DFT results

formula, method, shortest nearest-neighbour distance across the interface [Å], potential step due to the interface dipole [eV]
cubic LaMg(100)/cubic HfPdSn(100), r2SCAN+rVV10, 2.94, -1.52
I4mm Pb2ZrTiO6(110) [perovskite (100)] on Fd-3m ZnAl2O4(100), r2SCAN+rVV10, 1.78, -2.73
trigonal Ti2O(0001)/cubic ZnGa2O4(111), r2SCAN+rVV10, 1.99, 2.80
monoclinic TiO(001)/orthorhombic ZnGeN2(010), r2SCAN+rVV10, 1.88, -1.47